Simulation summary

When a surface Zr atom (bonded to 6 O, and to Cl of the adsorbate; 1.5 Å below the adsorbate-free surface's top heavy atom; one of 2 alike) beside the adsorbed product of the step O-H* + HfCl4 → O-HfCl3* + HCl on hydroxylated m-ZrO₂(-111) at a bridging OH coverage of 4.5 nm⁻² (coverage 0.75 × 10¹⁴ cm⁻²) is calculated with r²SCAN+rVV10 (remark: the product may have lower forms), the shortest Zr-O bond distance is 2.04 Å, the longest Zr–O bond length is 2.30 Å and the Zr–Cl(ads) bond length is 2.77 Å.